Q: What does r2SCAN give for the (11-20) surface of Hf3TiP4 (P3m1) (5.4 Å film)?
A: The vacuum work function is 4.14 eV.

Task: estimate the r2SCAN result for a (110) film of MoCr (about 10 Å thick).
Answer: vacuum work function 4.68 eV

Task: estimate the r2SCAN+rVV10 result for VWO4 (100) (Pmn2_1, No. 31) (4.2 Å film).
Answer: vacuum work function 5.13 eV

Task: estimate the LDA result for PdSr2 (001) (Pnma, No. 62) (4.8 Å film).
Answer: vacuum work function 1.16 eV

Q: What does r2SCAN give for Y3Mg2 (110) (P4/mmm, No. 123) (10.4 Å film)?
A: The vacuum work function is 3.38 eV.

Task: estimate the vdW-DF3-opt1 result for a (010)-oriented film of Cu5Rh (about 7 Å thick).
Answer: vacuum work function 5.02 eV

Q: What does LDA give for a (100)-oriented film of Al3Ag5 (about 9 Å thick ({103} on the underlying tetragonal axes), with Au for the outermost Ag)?
A: The vacuum work function is 4.66 eV.

Task: estimate the PBEsol result for SnPtU (10-10) (P-62m, No. 189) (12.6 Å film).
Answer: vacuum work function 3.40 eV

Task: estimate the r2SCAN result for PtIrLa3 (100) (C2/m, No. 12) (14.2 Å film).
Answer: vacuum work function 2.63 eV

Q: What does SCAN+rVV10 give for the (100) surface of Ta3Mo (Pmma) (9.2 Å film)?
A: The vacuum work function is 4.84 eV.

Q: What does PBEsol give for Cu3Pd2Y2 (100) (C2/m, No. 12) (13.3 Å film)?
A: The vacuum work function is 3.44 eV.

Q: What does r2SCAN+SOC give for the (110) surface of PtCuAl (F-43m) (10.2 Å film)?
A: The vacuum work function is 4.51 eV.